Calculated properties

We ran HSE06@PBE on ordered Cd0.5Zn0.5S (P6_3mc) (P3m1 configuration, 50% heteroatomic pairs) and found that its calculated bandgap energy is 2.35 eV. We ran DFT-LDA on Al6NbTi (C2/m) and found that its minimum first-shell distance around Ti is 2.662 Å and its longest Ti bond length in the first coordination shell is 2.860 Å. We ran MACE-MPA-0 (machine-learned potential) on GeTiO4 (Cmmm) (remark: without LO-TO splitting) and found that its highest-frequency Γ mode without LO–TO splitting is 773 cm-1. We ran PBE+D3 on AlBP2 (R3m) and found that its volume is 15.9 Å^3/atom. When C15 Al2Sc (Fd-3m) (under 5 GPa) is calculated with GGA-PBEsol, the density of states within about 0.2 eV of the Fermi energy is 0.604 states/eV per atom. We ran EAM (force field) on CoPtPd (P3m1) and found that its lowest Γ-point phonon frequency excluding acoustic modes (imaginary reported as negative) is 75.40 cm-1. We ran GGA-PBE on FePtNi6 (Cmcm) (+0.75% biaxial strain in the (010) plane) and found that its density of states within about 0.4 eV of the Fermi energy is 1.130 states/eV per atom, its spin polarization around the Fermi energy is -57.41 % and its highest spin moment of any atom is 2.865 μB. We ran r²SCAN+rVV10 on H12N6O4Pd (C2/m) (biaxial ε∥ = +2.4%, (001) plane) and found that its calculated bandgap energy is 0.25 eV. When ordered GeZr0.5Hf0.5O3 (Pmm2) is calculated with GGA-PBEsol, the cell parameter a is 3.992 Å, the unit-cell parameter b is 7.986 Å, the cell parameter along the c axis is 4.291 Å, the volumetric mass density is 6.203 g/cm^3 and the nearest-neighbor distance averaged over all atoms is 2.045 Å. When ordered Ta0.6Nb0.4C (C2/m) (uniaxially strained by -1% along [010]) is calculated with DFT-LDA, the volume is 10.8 Å^3/atom. When ordered In0.5Al0.5P (P3m1) (uniaxial strain ∥ [1-100]: +3%, transverse dimensions constant) is calculated with DFT-LDA, the harmonic mean of the directional hole effective masses is 0.228 m0. We ran DFT-LDA on ordered SbTe0.5Se0.5 (P3m1) and found that its heat of formation is -0.16 eV/atom. When scheelite zirconium orthogermanate (uniaxially strained by +0.75% along [001]) is calculated with SevenNet-l3i5 (machine-learned potential), the strain energy per atom is 0.394 meV/atom and the stress along the uniaxial loading direction (positive for tension) is 1.537 GPa. We ran MACE-MPA-0 (machine-learned potential) on Co2NiRh2CuAl6 (Pmm2) and found that its bulk modulus K is 180 GPa. When ordered ZnS0.5Se0.5 (P3m1) (biaxial ε∥ = +1.5%, (0001) plane) is calculated with HSE06@PBE, the calculated min. direct gap is 2.361 eV. When ordered Zr0.5Ti0.5Si (Pmc2_1) is calculated with LAK (remark: doubtful: it includes the strain energy of another functional's geometry), the heat of formation is -0.76 eV/atom.